DFT results

cubic Mo (Im-3m, no. 229), suspended (110)-oriented film, 0.67 nm in thickness,, 3-atomic-layer-thick film / r2SCAN / density of states at the Fermi level: 0.855 states/(eV atom)
MoPt (Pmma) / r2SCAN (VASP) (remark: not checked against measurements) / Fermi surface area summed over both spins: 30.6 Å⁻² / mean Fermi velocity: 5.41 ×10⁵ m/s / density of states at the Fermi level: 0.675 states/(eV atom)
amorphous Ga-Zn oxide (Ga:Zn = 1:5), H atom (neighbours Zn at 1.69 Å (which has 3 O), Zn at 1.70 Å (4 O); nearest O at 2.44 and 2.62 Å) at interstitial H (charge 0; as H on metal; nearest metals Zn at 1.7 Å, Zn at 1.7 Å, Ga at 2.9 Å, Zn at 3.0 Å and Zn at 3.1 Å) / LAK on r2SCAN geometries (remark: a learned potential made the glass; the structure isn't a minimum in HSE06; this form is never the stable one in HSE06) / isotropic ¹H hyperfine coupling: 350 MHz / principal ¹H hyperfine value (smallest in size): 349 MHz / principal ¹H hyperfine value (middle in size): 349 MHz / principal ¹H hyperfine value (largest in size): 353 MHz
Mo_6 on the (101) surface of α-cristobalite SiO2 bearing 4.9 F atoms per nm², prior to any reaction with the substrate / rev-vdW-DF2 (remark: the same calculation in r2SCAN+rVV10 missed its lab check; rests on an intact structure that is metastable against reacting with the surface; the flat form isn't level) / energy of the heaped or upright form less the flat-lying form: -2.95 eV
formation of the AsO⁺/I⁻ ion pair in electron collisions with free AsOI molecules / r2SCAN-D4//ωB97X-D3(BJ) (remark: not checked against measurements) / thermochemical threshold energy at 0 K: 7.84 eV
cubic Al3Sc (Pm-3m, no. 221), Zn diffusing by the vacancy mechanism, substitutional on the Al site, paired with V_Al / optB86b-vdW on r2SCAN geometries (remark: not checked against measurements) / solute-vacancy binding energy (positive if they attract): -0.04 eV
bare Cu(111) slab, full inhibitor layer of butylphosphonic acid (bound by BuPO3H2 → PC4H10O3* + ½ H2), 1.48 nm² supercell, coverage of 5.4 molecules/nm² / r2SCAN+rVV10 / work function: 3.67 eV
the gas-phase reaction GaMe2Et → GaMeEt + Me / a collision-limit estimate on CCSD(T)//PBE0-D3(BJ) (remark: not checked against measurements) / log10 of an upper bound on the high-pressure rate constant in s⁻¹ (200 °C): -17.1 / log10 of an upper bound on the high-pressure rate constant in s⁻¹ (300 °C): -11.0 / log10 of an upper bound on the high-pressure rate constant in s⁻¹ (400 °C): -6.7
alpha-Al2O3 (R-3c), Y on Al's site, neutral, 1e20 defects/cm³ / HSE06 (partly with r2SCAN force constants) + T-matrix and Boltzmann transport (remark: the same calculation in r2SCAN missed its lab check) / lattice thermal conductivity at 300 K (perpendicular to c): 26.9 W/(m K) / lattice thermal conductivity at 300 K (along c): 27.1 W/(m K)
InP (F-43m) with 6.25% of the In atoms replaced by Si (1.2×10²¹ cm⁻³), periodic dopant array, charge state q = 0, cell fixed to the undoped r2SCAN+rVV10 lattice, no SOC / r2SCAN (remark: the same calculation in HSE06 missed its lab check) / calculated change in the band gap on doping (between the host-like band edges): -0.087 eV
rhombohedral Y3Pd4 (R-3, no. 148), geometry optimized at the r²SCAN level / HSE06 + Boltzmann transport with a constant relaxation time (remark: the same calculation in r2SCAN missed its lab check on Hall coefficients for a constant mean free path; the mean Hall coefficient's sign depends on the scattering that is assumed) / ordinary weak-field Hall coefficient at 295 K (negative if electron-like) (field along a): -1.63 ×10⁻¹⁰ m³/C / ordinary weak-field Hall coefficient at 295 K (negative if electron-like) (field along c): 1.20 ×10⁻¹⁰ m³/C / ordinary weak-field Hall coefficient at 295 K (negative if electron-like) (averaged over directions): -0.688 ×10⁻¹⁰ m³/C
zinc-blende BP (F-43m, no. 216), O dopant on a P site, best-case growth conditions for incorporation, μ_O = -4.06 eV and μ_P = -0.7 eV with the elemental standard states as zero / r2SCAN with HSE06 band edges (remark: not checked against measurements) / formation energy with Fermi level at valence band top (charge +1): 3.79 eV / formation energy with Fermi level at valence band top (charge 0): 4.54 eV / formation energy with Fermi level in mid gap: 4.54 eV
gaseous MgH(OiPr), name: hydrido(isopropoxo)magnesium / ωB97X-D3(BJ) / Hirshfeld charge on the Mg atom: 0.63 e / Hirshfeld charge on the lone H on the central Mg: -0.24 e / Hirshfeld charge on the isopropoxo ligand: -0.39 e
bare hexagonal La2O3(0001), reaction La(acac)* + Hacac(g) → La(acac)2* + H* (on O) at a top La atom (originally bonded to 6 O), 1.20 nm² cell / HSE06-D3(BJ)//r2SCAN+rVV10 (remark: not checked against measurements; crowded by its periodic images) / reaction energy of the ligand's uptake: -2.35 eV
the gas-phase reaction GaMe2(tBu) → GaMe2 + tBu / a collision-limit estimate on r2SCAN-D4//PBE0-D3(BJ) (remark: not checked against measurements) / log10 of an upper bound on the high-pressure rate constant in s⁻¹ (200 °C): -7.0 / log10 of an upper bound on the high-pressure rate constant in s⁻¹ (300 °C): -2.4 / log10 of an upper bound on the high-pressure rate constant in s⁻¹ (400 °C): 0.7
the gas-phase dissociative ionization e⁻ + SiO(OH) → Si(OH)⁺ + O + 2 e⁻ / CCSD(T)//ωB97X-D3(BJ) (remark: not checked against measurements) / thermochemical threshold energy at 0 K: 12.28 eV
the gas-phase reaction GaH2(SiMe3) → GaH2 + SiMe3 / a collision-limit estimate on ωB97M-V//PBE0-D3(BJ) (remark: not checked against measurements) / log10 of an upper bound on the high-pressure rate constant in s⁻¹ (200 °C): -14.4 / log10 of an upper bound on the high-pressure rate constant in s⁻¹ (300 °C): -8.8 / log10 of an upper bound on the high-pressure rate constant in s⁻¹ (400 °C): -4.9
the gas-phase ligand exchange Ga(CH3)3 + SiH3N(CH3)2 → Ga(N(CH3)2)(CH3)2 + SiH3CH3 / PBE0-D3(BJ)//ωB97X-D3(BJ) (remark: not checked against measurements) / reaction enthalpy at 298 K: -19.0 kJ/mol
GaP, O at an interstitial site / DD-RSH-CAM (remark: a further charge may be stable; a charge may not be stable; a lower state may be missing; this method missed its lab check) / highest stable charge: 0.00 e / lowest stable charge: -2 e
4H-SiC (P63mc), Mn on Si's site, on the quasi-cubic site of Si, net spin 3 μB at charge 0 and 4 μB at charge -1 / HISS (remark: such values missed their lab check) / relaxation energy (charge 0, from the geometry of charge -1): 0.34 eV / Huang Rhys factor (charge 0, from the geometry of charge -1): 4.5 / effective phonon energy (charge 0, along the 0/-1 configuration coordinate): 66 meV / relaxation energy (charge -1, from the geometry of charge 0): 0.37 eV / Huang Rhys factor (charge -1, from the geometry of charge 0): 4.7 / effective phonon energy (charge -1, along the 0/-1 configuration coordinate): 70 meV
ruthenium adatom on silver (100) / transition-state theory on PBEsol with r2SCAN+rVV10's prefactor (remark: the same calculation in r2SCAN+rVV10 missed its lab check on barriers) / rate per path of hopping in the easiest direction (25 °C): 4.5e-05 s⁻¹ / rate per path of hopping in the easiest direction (100 °C): 0.12 s⁻¹ / rate per path of hopping in the easiest direction (250 °C): 890 s⁻¹ / rate per path of hopping in the easiest direction (400 °C): 130000 s⁻¹
amorphous InGaZnO4, Ga atom (bonded to 5 O; 3.94 Å from the defect) at an O vacancy holding one H (charge +1; as H on metal; the missing O was bonded to 1 Ga and 2 Zn; nearest metals Zn at 1.8 Å, Zn at 2.6 Å, Ga at 3.5 Å, Zn at 3.6 Å and Zn at 3.6 Å) / r2SCAN (remark: not checked against measurements; a learned potential made the glass; includes a lasting rearrangement of the glass; without the cell's charged background, about 0.2 eV higher per unit of positive charge; with the core hole its sign may differ) / initial-state Ga 1s binding-energy shift (relative to its element's mean in the defect-free film): 0.03 eV / initial-state Ga 1s binding-energy shift (relative to the same atom without the defect): -0.09 eV
Mo(HBr)NBr2 on Mo/N-terminated β-Mo2N(001) / r2SCAN+rVV10//rev-vdW-DF2 (remark: the same calculation in rev-vdW-DF2 missed its lab check; a bond is so stretched that an adsorbate may be little more than its pieces; some starts fell apart, so it may be short-lived) / formation energy (against Mo(s), HBr(g), NH3(g) and H2(g)): -4.06 eV
free pair of neutral helium and magnesium atoms, lowest-lying state found, central collision (b = 0), energy in the centre-of-mass frame / scalar-relativistic r2SCAN (remark: not checked against measurements) / distance of closest approach (at 1 eV): 1.824 Å / distance of closest approach (at 3 eV): 1.359 Å / distance of closest approach (at 10 eV): 1.022 Å / distance of closest approach (at 30 eV): 0.768 Å / distance of closest approach (at 100 eV): 0.4962 Å / distance of closest approach (at 300 eV): 0.2864 Å
chlorinated (-111)-oriented slab of monoclinic HfO2 with 9.2 × 10¹⁴ chlorine atoms per cm², ligand transfer Cl* + BBr3 → Br* + BClBr2, which hands Br to a top Hf atom (originally bonded to 4 O and 3 Cl), lateral cell area of 1.31 nm² / ωB97M-V//r2SCAN+rVV10 (remark: not checked against measurements; includes the strain of a crowded layer) / adsorption energy before reaction (negative if bound): -0.46 eV
polar orthorhombic Hf0.5Zr0.5O2 (space group 29) with cation-site Mg at 3.12% and compensating O vacancies on 1.56% of the O sublattice, (111) epitaxial film, biaxial strain of +1%, alloy modelled by one Zr16Hf15MgO63 SQS, spatially uniform switching via a tetragonal structure / r2SCAN+rVV10 (remark: not checked against measurements; the tetragonal structure is distorted) / switching barrier: 42.1 meV per formula unit / energy of the reversed state relative to the start, with the dopants left in place: 8.5 meV per formula unit / spontaneous polarization (half the charge switched along c): 47.2 μC/cm² / spontaneous polarization (normal to the film): 27.2 μC/cm²
Ca⁺ + Br + 2e⁻ channel of gas-phase CaBr electron ionization / CCSD(T)//ωB97X-D3(BJ) (remark: not checked against measurements) / thermochemical threshold energy at 0 K: 9.58 eV
tetragonal PdCd (P4/mmm, no. 123), geometry optimized at the r²SCAN level / LAK + Boltzmann transport with a constant relaxation time (remark: the same calculation in r2SCAN missed its lab check on Hall coefficients for a constant mean free path; the mean Hall coefficient's sign depends on the scattering that is assumed) / ordinary weak-field Hall coefficient at 295 K (negative if electron-like) (field along a): -0.506 ×10⁻¹⁰ m³/C / ordinary weak-field Hall coefficient at 295 K (negative if electron-like) (field along c): 0.783 ×10⁻¹⁰ m³/C / ordinary weak-field Hall coefficient at 295 K (negative if electron-like) (averaged over directions): -0.076 ×10⁻¹⁰ m³/C
monoclinic ZrO2 (P21/c, no. 14), Co dopant on a Zr site, N↑ − N↓ equivalent to 5 μB at q = 0 and 4 μB at q = -1 / HSE06 / transition level above valence band (0/-1): 0.90 eV / transition level below conduction band (0/-1): 4.39 eV
reaction Ru(C6H6)(chd)(g) + 3 [AlH(CH3)2]2(g) → RuAl6(s) + 2 C6H6(g) + 1/2 H2(g) + 5 CH3(g) + 7 CH4(g), chd: 1,3-cyclohexadiene / optB88-vdW//rev-vdW-DF2 (remark: this method missed its lab check, putting depositions too far uphill) / electronic reaction energy: 3.59 eV / reaction free energy with each gas at 1 bar (200 °C): -2.73 eV / reaction free energy with each gas at 1 bar (300 °C): -3.98 eV / reaction free energy with each gas at 1 bar (400 °C): -5.21 eV
Si–O bond scission in Si(CH3)3-OSiH3, a molecular model of low-k organosilicate glass, via acidic hydrolysis with H3O⁺ in water, direct reaction in 1 M etchant without forming an adduct, 3 extra explicit solvent waters / LC-ωPBE-D3(BJ)/SMD//B3LYP-D4 (remark: this method missed its lab check; probably too high, as the hydronium must stay beside the bond) / Gibbs energy of the reactant complex relative to the separated reactants (25 °C): 37.9 kJ/mol / Gibbs energy of the transition state relative to the separated reactants (Si-O forms, Si-O breaks and 2 H transfers, 25 °C): 96.4 kJ/mol / Gibbs energy of the product complex relative to the separated reactants (25 °C): 49.6 kJ/mol
protolytic elimination of HF from IrF6 + N2H4 to form Ir(NH2NH)F5 in the gas phase / transition-state theory with Eckart tunneling on ωB97M-V//ωB97X-D3(BJ) (remark: this method missed its lab check on rates; in ωB97M-V at 300 °C it's limited by collisions, so only an upper bound; spin-contaminated; one step's saddle wasn't found in DFT; needs a change of spin, so may be far slower; overstated, as the saddle lies below the reactants; strong spin-orbit coupling is left out) / log10 of the rate constant in cm³ molecule⁻¹ s⁻¹ (100 °C, doublet path, high-pressure limit): -9.4 / log10 of the rate constant in cm³ molecule⁻¹ s⁻¹ (200 °C, doublet path, high-pressure limit): -9.3 / log10 of the rate constant in cm³ molecule⁻¹ s⁻¹ (300 °C, doublet path, high-pressure limit): -9.3 / log10 of the rate constant in cm³ molecule⁻¹ s⁻¹ (400 °C, doublet path, high-pressure limit): -9.3